gas-phase oxidative addition of SiH$_4$ to MoCl$_4$ to form MoH(SiH$_3$)Cl$_4$
functional: ωB97X-D3(BJ)
transition-state entropy at 298 K and 1 bar (relative to the separated reactants, singlet path): -154.8 J/(mol K)
zero-point contribution to the transition-state enthalpy (relative to the separated reactants, singlet path): 9.1 kJ/mol

clean (0001) surface of ruthenium, tricarbonyl(1,3-cyclohexadiene)ruthenium adsorbed on a full inhibitor layer of 3-hexyne (bound by hexyne → C6H9* + ½ H2; 3.2 per nm²), 10 Pa gas pressure, 1.57 nm² cell
functional: transition-state theory on rev-vdW-DF2//r2SCAN+rVV10
remark: not checked against measurements; with estimated vibrations
log₁₀ of the equilibrium fractional surface coverage of the undissociated molecule at 250 °C, reactions excluded: -11.1

CsCl-type NiAl Σ3 (112)[1-10] symmetric tilt boundary with interstitial F, solute coverage 1.24 atoms/nm²
functional: r²SCAN
remark: not checked against measurements
segregation energy relative to the equivalent site in bulk NiAl (negative if bound), most stable site: -0.85 eV

SiO$_2$(101) (α-cristobalite, 4.9 single silanols/nm²), band of the bend of OH bonded to Si (mixed with the motion of the slab's own bonds; Si-O stretch of OH bonded to Si; the higher in wavenumber of 2 such; 5 modes per cell) at the reacting site before the step O-H* + MoOCl4 → O-MoOCl3* + HCl, supercell cross-section 1.6 nm²
functional: rev-vdW-DF2
remark: such values missed their lab check in r2SCAN+rVV10
ω$_{harm}$ (intensity-weighted mean): 961 cm-1

gaseous ZrF4(OH2)
functional: PBE0-D3(BJ)
d$_{min}$(Zr-F), central atom to ligand: 1.898 angstrom
largest Zr-F separation between central Zr and a ligand F: 1.918 angstrom
r(Zr-O) between the central atom and the ligand: 2.394 angstrom
q$_{IAO}$ of the central Zr: 1.94 e
central-atom Zr charge from Bader charge analysis: 2.80 e

Hf-for-Se substitution in a freestanding 2H-phase WSe$_2$ monolayer
functional: dielectric-dependent range-separated hybrid r2SCAN
remark: such values missed their lab check
charge-state transition level (+1/0) referenced to the VBM: 0.44 eV
charge-state transition level (+1/0) under the CBM: 2.13 eV
(+1/0) charge transition level relative to the vacuum level: -5.32 eV

a-InGaZnO$_4$, In atom (with a share of the trapped electrons; neighbours O at 2.19, 2.23, 2.35 and 2.36 Å; nearest metal Zn at 2.69 Å; 3.23 Å from the defect) at interstitial H (charge -1; as a hydroxyl; nearest metals Ga at 2.5 Å, In at 2.6 Å, Zn at 2.8 Å, Zn at 2.9 Å and In at 3.1 Å)
functional: LAK ΔSCF on r2SCAN geometries
remark: not checked against measurements; a learned potential made the glass; it may ionize in a larger cell; metals trap two of the electrons, and in HSE06 such forms are almost never as stable as charge +1; without the cell's charged background, about 0.2 eV higher per unit of positive charge
E$_B$(In 3d) − ⟨E$_B$(In 3d, defect-free film)⟩: -0.52 eV

hydrogenated amorphous carbon (a-C:H) with 36% H (modelled as C96H54), one CH4 molecule, at one cell's lowest site, centred 2.25 Å from the nearest atom of the undisturbed glass, closest contact H to H 1.80 Å
functional: r2SCAN on r2SCAN+rVV10 geometries
remark: not checked against measurements; the glass is a bond-switching model
dissolution energy (referenced to the free gas, negative if favorable): 0.31 eV

epitaxial Zn strained to the in-plane lattice of W(100)
functional: GGA-PBEsol
remark: the same calculation in r2SCAN+rVV10 missed its lab check on wetting
formation energy per atom of monolayer 1 relative to the unstrained bulk metal (negative = wetting): -1.35 eV
ΔE$_f$ (ML 2) per atom vs. unstrained bulk metal: 0.09 eV
ΔE$_f$ (ML 3) per atom vs. unstrained bulk metal: 0.12 eV
Δγ = (E$_{ML}$/sub − E$_{sub}$ − N E$_{bulk}$)/A: -2.17 J/m2
E$_b$(1 ML) = (E$_{slab}$ + N E$_{atom}$ − E$_{ML}$/slab)/N: 2.93 eV
energy per atom for the first ML to go subsurface, under the outermost substrate layer: 2.40 eV

beta-Si$_3$N$_4$ in P6$_3$/m, hexagonal, O-Al pair (O$_\text{i}$–Al$_\text{Si}$), charge-state-specific ground-state geometry
functional: DD-r2SCAN
remark: the supercell may bias an open shell's anisotropy; not checked against measurements
minimum principal component of the elastic dipole tensor, charge state +1, Fermi level at the valence band maximum (positive for expansion): 9.3 eV
median eigenvalue of P$_{ij}$ for q = +1 and E$_F$ = E$_v$ (positive = lattice expansion): 13.4 eV
largest principal value of the elastic dipole tensor in charge state +1 with the Fermi level at the VBM (positive for lattice expansion): 14.5 eV

ferroelectric Pca2_1 Hf$_{0.5}$Zr$_{0.5}$O$_2$(111) film sandwiched between Ru(0001) electrodes under short-circuit conditions, 6 cation planes thick, ordered alloy, hcp Ru strained to fit the film, abrupt single-domain model, polarization counted from cubic fluorite, with Ta in place of all the outermost cations and 1/2 O added for each outermost cation at its top interface, polarized away from the top interface, at the interface that the polarization points toward
functional: r2SCAN+rVV10
remark: not checked against measurements
areal density of Hf(film)–Ru(electrode) contacts: 13.3 per nm²
shortest Hf(film)–Ru(electrode) distance: 2.97 angstrom
average Hf(film)–Ru(electrode) contact distance: 3.27 angstrom

ring cleavage of surface-bound cyclo[CCCH(O)CCHCH] to give the open-chain species CCHCHCCCHO* on Mo(111)
functional: optB88-vdW//rev-vdW-DF2
remark: not checked against measurements
reaction energy for separately adsorbed reactants and products: -1.19 eV